At the DFT-HSE06 level, Al2GaAs2Sb (P1) shows a calculated maximum gap around the Fermi energy of 0.856 eV and a calculated energy gap between occupied and unoccupied states of 0.856 eV.

According to B3PW91, Mg substituting for Pb in α-PbO2 (Pbcn) (12.5% Mg) (remark: doubtful: the moment doesn't fit the electron count, so bands are partly filled on this k-mesh) has a calculated maximum gap around the Fermi energy of 0.237 eV, a calculated energy gap between occupied and unoccupied states of 0.000 eV, a total spin magnetic moment of the cell of 2.25 μB and a largest on-site spin moment of 0.451 μB. Experiment gives undoped PbO2 (β, P42/mnm) an optical gap of 1.7 eV.

At the DSH level, In_{Ga} in Ga2BaB2O7 (Cmcm) (1/4 substitution) shows a calculated maximum gap around the Fermi energy of 7.546 eV and a calculated energy gap between occupied and unoccupied states of 7.546 eV.

According to DFT-r2SCAN, Ge_{In} (site 1 of 5) in AlIn5P4Sb2 (P1) (1/20 substitution) has a calculated maximum gap around the Fermi energy of 0.358 eV and a calculated energy gap between occupied and unoccupied states of 0.000 eV.

At the TPSSh level, Se substituting for O (4-fold site) in Mg2BiPO6 (Cmcm) (1 in 24) shows a calculated maximum gap around the Fermi energy of 3.567 eV and a calculated energy gap between occupied and unoccupied states of 3.567 eV.

At the DD-r²SCANH level, Cu_{Ta} (3-fold site) in hexagonal perovskite Ta4Ba5O15 (1/4 substitution) shows a calculated maximum gap around the Fermi energy of 3.092 eV and a calculated energy gap between occupied and unoccupied states of 2.011 eV. In the lab, undoped Ta4Ba5O15 (layered perovskite type, P-3m1) shows a band gap of 3.9 eV (powder).

According to DFT-r2SCAN, Co_{Ni} (site 3 of 3) in Ni5Ba6O15 (R32) (1/5 substitution) has a calculated maximum gap around the Fermi energy of 0.962 eV and a calculated energy gap between occupied and unoccupied states of 0.000 eV.

At the DFT-HSE06 level, Ag substituting for K in KBaCoH6 (F-43m) (1 in 8) shows a calculated maximum gap around the Fermi energy of 4.086 eV and a calculated energy gap between occupied and unoccupied states of 4.086 eV.

At the DFT-HSE06 level, Au_{Mg} in Hg3MgS4 (P-43m) (1/4 substitution) shows a calculated maximum gap around the Fermi energy of 0.766 eV and a calculated energy gap between occupied and unoccupied states of 0.000 eV.

According to DFT-HSE06, Fe_{Os} in OsClBr3 (Cc) (1/6 substitution) has a calculated maximum gap around the Fermi energy of 0.418 eV, a calculated energy gap between occupied and unoccupied states of 0.418 eV, a total spin magnetic moment of the cell of 16 μB and a largest on-site spin moment of 3.986 μB.

At the DSH level, CdK2P2O7 (C2/c) shows a calculated maximum gap around the Fermi energy of 8.254 eV and a calculated energy gap between occupied and unoccupied states of 8.254 eV.

At the DFT-PBEsol level, ZnLaPO (R-3m) shows a calculated maximum gap around the Fermi energy of 1.157 eV and a calculated energy gap between occupied and unoccupied states of 1.157 eV. When ZnLaPO (P4/nmm) is measured, the band gap is 1.5 eV (approximate).

According to DFT-HSE06, Sn3Ge3Si2 (Pmm2) has a calculated maximum gap around the Fermi energy of 0.245 eV and a calculated energy gap between occupied and unoccupied states of 0.245 eV.

At the r²SCAN+rVV10 level, Zn_{Li} in BaLiOH (P4/nmm) (1/8 substitution) (remark: doubtful: the moment doesn't fit the electron count, so bands are partly filled on this k-mesh) shows a calculated maximum gap around the Fermi energy of 2.488 eV and a calculated energy gap between occupied and unoccupied states of 0.000 eV.

At the SOGGA level, a neutral Ba interstitial in Ba6PtS5 (C2/m) (36-atom cell) shows a calculated maximum gap around the Fermi energy of 2.214 eV and a calculated energy gap between occupied and unoccupied states of 0.000 eV.

According to DFT (LDA), neutral S_{Te} in a sheet of Ga2TeS (supercell size: 32 atoms) has a calculated maximum gap around the Fermi energy of 1.142 eV and a calculated energy gap between occupied and unoccupied states of 1.142 eV.

According to DFT-PBEsol, Sb_{Pt} in CsHPtF6 (C2) (1/4 substitution) has a calculated maximum gap around the Fermi energy of 1.391 eV and a calculated energy gap between occupied and unoccupied states of 0.000 eV.

According to rVV10, Sn3GeO8 (Cm) has a calculated maximum gap around the Fermi energy of 1.953 eV and a calculated energy gap between occupied and unoccupied states of 1.953 eV.

According to DFT-HSE06, In_{Ge} in RbGeFBr2 (P21/m) (1/6 substitution) has a calculated maximum gap around the Fermi energy of 1.700 eV, a calculated energy gap between occupied and unoccupied states of 1.548 eV, a total spin magnetic moment of the cell of 1 μB and a largest on-site spin moment of 0.142 μB.

At the DFT-r2SCAN level, As_{N} (site 2 of 4) in InSc5N6 (Pmmm) (1/12 substitution) shows a calculated maximum gap around the Fermi energy of 0.690 eV and a calculated energy gap between occupied and unoccupied states of 0.690 eV.

According to r²SCAN+D3(BJ), neutral Vac_{S} (site 4 of 4) in VCsP2S7 (C2) (supercell size: 33 atoms) has a calculated maximum gap around the Fermi energy of 0.695 eV and a calculated energy gap between occupied and unoccupied states of 0.695 eV.

At the DFT-HSE06 level, neutral As_{P} (site 3 of 3) in Al8P6AsSb (Amm2) (supercell size: 32 atoms) shows a calculated maximum gap around the Fermi energy of 1.524 eV and a calculated energy gap between occupied and unoccupied states of 1.524 eV.

According to HSEsol, neutral Vac_{Br} (site 2 of 3) in VNa3Br6 (C2) (supercell size: 30 atoms) (remark: doubtful) has a calculated maximum gap around the Fermi energy of 1.671 eV.

At the SCAN+rVV10 level, a neutral Sb-on-In antisite in InAl3As2Sb2 (Cmm2) (32-atom cell) shows a calculated maximum gap around the Fermi energy of 0.252 eV and a calculated energy gap between occupied and unoccupied states of 0.252 eV.

At the DFT-HSE06 level, neutral V_{H} (site 1 of 3) in Mg2SrH6 (P4/mmm) (supercell size: 72 atoms) shows a calculated maximum gap around the Fermi energy of 1.982 eV, a calculated energy gap between occupied and unoccupied states of 1.069 eV, a total spin magnetic moment of the cell of 1 μB and a largest on-site spin moment of 0.028 μB.

At the TASK level, Tl_{Sn} in rubidium tin trichloride (RbSnCl3) (R-3) (Tl doping level: 25%) shows a calculated maximum gap around the Fermi energy of 3.185 eV and a calculated energy gap between occupied and unoccupied states of 0.675 eV.

At the DFT-HSE06 level, Zn3CdSTe3 (Pm) shows a calculated maximum gap around the Fermi energy of 1.753 eV and a calculated energy gap between occupied and unoccupied states of 1.753 eV.

At the HSE06+D3(BJ) level, Pb_{As} in SbAsTe3 (Pnma) (1/8 substitution) shows a calculated maximum gap around the Fermi energy of 0.400 eV and a calculated energy gap between occupied and unoccupied states of 0.000 eV.

At the AM05 level, α-Ga4GeO8 (C2/m) shows a calculated maximum gap around the Fermi energy of 2.421 eV and a calculated energy gap between occupied and unoccupied states of 2.421 eV.

At the TASK level, neutral S_{i} in Sn3Ge3STe5 (P1) (supercell size: 24 atoms) shows a calculated maximum gap around the Fermi energy of 0.358 eV and a calculated energy gap between occupied and unoccupied states of 0.358 eV.

According to HISS, stannite CdCu2SiTe4 (I-42m) has a calculated maximum gap around the Fermi energy of 1.728 eV and a calculated energy gap between occupied and unoccupied states of 1.728 eV.

At the DFT-PBEsol level, neutral Zn_{i} in Zn4HgS5 (I-4) (supercell size: 40 atoms) shows a calculated maximum gap around the Fermi energy of 1.073 eV and a calculated energy gap between occupied and unoccupied states of 0.544 eV.